{"formula": "NbTaK₂O₆", "sg": "R3m, rhombohedral", "xc": "DFT-r2SCAN", "electron effective mass [electron masses]": 0.58}